Q: What does DFT (r2SCAN) give for Mg₂Lu₃In (P3̄m1)?
A: The calculated density is 7.608 g cm⁻³, the mean nearest-neighbour distance is 3.138 angstrom, the lattice parameter a is 5.208 angstrom, the cell length c is 6.395 angstrom and the average bond length from Lu to its 8 closest atoms is 3.193 angstrom.

Q: What does DFT (r2SCAN) give for RbFeO₃ (R3̄m)?
A: The calculated density is 4.580 g cm⁻³, the mean nearest-neighbour distance is 2.025 angstrom, the lattice parameter a is 5.049 angstrom, the cell length c is 18.65 angstrom and the average bond length from Fe to its 6 closest atoms is 1.831 angstrom.

Measurements on SnO2 (P42/mnm) find a density of 6.95 g/cm³ (298 K) and a = 4.74 Å.
Task: estimate the DFT (r2SCAN) result for rutile SnO₂ (P4₂/mnm).
Answer: calculated density 6.902 g cm⁻³, mean nearest-neighbour distance 2.059 angstrom, lattice parameter a 4.760 angstrom, cell length c 3.201 angstrom and mean Sn-site bond distance (CN = 6) 2.064 angstrom

Experimentally, Mn2GaC (P63/mmc) has a density of 6.96 g/cm³ (theoretical density from lattice parameters).
Q: What does DFT (r2SCAN) give for Mn₂GaC (C2/m)?
A: The calculated density is 6.998 g cm⁻³, the mean nearest-neighbour distance is 2.155 angstrom, the lattice parameter a is 4.977 angstrom, the cell length b is 2.874 angstrom, the cell length c is 6.571 angstrom and the interaxial angle β in the conventional cell is 104.7 degrees.

Q: What does DFT (r2SCAN) give for Rh₂PtCuAl₄ (C222)?
A: The calculated density is 8.705 g cm⁻³, the mean nearest-neighbour distance is 2.563 angstrom, the lattice parameter a is 5.158 angstrom, the cell length b is 8.163 angstrom, the cell length c is 5.186 angstrom and the mean Rh-site bond distance (CN = 14) is 2.782 angstrom.

Task: estimate the DFT (r2SCAN) result for SrAu₂ (Fd3̄m).
Answer: calculated density 11.58 g cm⁻³, mean nearest-neighbour distance 3.068 angstrom, lattice parameter a 8.204 angstrom and mean Au-site bond distance (CN = 6) 2.901 angstrom

Task: estimate the DFT (r2SCAN) result for CdLaCuGa₂ (I4̄m2).
Answer: calculated density 7.379 g cm⁻³, mean nearest-neighbour distance 2.705 angstrom, lattice parameter a 4.364 angstrom, cell length c 10.74 angstrom and mean Cd-site bond distance (CN = 4) 2.616 angstrom

Q: What does r²SCAN+D3(BJ) give for PoTeCl₂ (C2/m)?
A: The calculated density is 5.731 g cm⁻³, the mean nearest-neighbour distance is 2.745 angstrom, the lattice parameter a is 13.41 angstrom, the cell length b is 4.158 angstrom, the cell length c is 10.38 angstrom and the interaxial angle β in the conventional cell is 125.3 degrees.

Q: What does DFT (r2SCAN) give for Pb₂Sn₄Te₃Se₃ (C2/m)?
A: The calculated density is 6.823 g cm⁻³, the mean nearest-neighbour distance is 3.029 angstrom, the lattice parameter a is 7.620 angstrom, the cell length b is 13.37 angstrom, the cell length c is 7.656 angstrom and the interaxial angle β in the conventional cell is 109.7 degrees.

Q: What does DFT (r2SCAN) give for LiHBrI (Pm)?
A: The calculated density is 3.134 g cm⁻³, the mean nearest-neighbour distance is 2.097 angstrom, the lattice parameter a is 4.101 angstrom, the cell length b is 4.031 angstrom, the cell length c is 6.932 angstrom and the interaxial angle β in the conventional cell is 96.78 degrees.

Task: estimate the DFT (r2SCAN) result for LaZrCo₂Ge₂ (P3̄m1).
Answer: calculated density 7.419 g cm⁻³, mean nearest-neighbour distance 2.590 angstrom, lattice parameter a 4.213 angstrom, cell length c 7.181 angstrom and mean Co-site bond distance (CN = 7) 2.546 angstrom

Task: estimate the r²SCAN+D3(BJ) result for Zr4TeSe3 (I4mm).
Answer: calculated density 6.922 g cm⁻³, mean nearest-neighbour distance 2.766 angstrom, lattice parameter a 5.171 angstrom, cell length c 13.09 angstrom, average bond length from Te to its 5 closest atoms 2.951 angstrom and average bond length from Se to its 5 closest atoms 2.765 angstrom

Task: estimate the DFT (r2SCAN) result for Ru₂O₃ (R3̄c).
Answer: calculated density 7.943 g cm⁻³, mean nearest-neighbour distance 2.031 angstrom, lattice parameter a 5.258 angstrom, cell length c 13.10 angstrom and mean Ru-site bond distance (CN = 6) 2.056 angstrom

Q: What does HSE06+D3 give for HfCl₂IBr (Pc)?
A: The calculated density is 4.365 g cm⁻³, the mean nearest-neighbour distance is 2.503 angstrom, the lattice parameter a is 6.543 angstrom, the cell length b is 8.686 angstrom, the cell length c is 6.229 angstrom and the interaxial angle β in the conventional cell is 101.3 degrees.

Q: What does DFT-PBEsol give for InGaSe₂ (P1̄)?
A: The calculated density is 5.529 g cm⁻³, the mean nearest-neighbour distance is 2.570 angstrom, the lattice parameter a is 6.200 angstrom, the cell length b is 6.268 angstrom, the cell length c is 6.812 angstrom and the average bond length from Ga to its 4 closest atoms is 2.432 angstrom.

Task: estimate the DFT (r2SCAN) result for Mg₆Zn₂N (Fm3̄m).
Answer: calculated density 3.087 g cm⁻³, mean nearest-neighbour distance 2.312 angstrom, lattice parameter a 8.551 angstrom and average distance from the Mg site to its first coordination shell 2.109 angstrom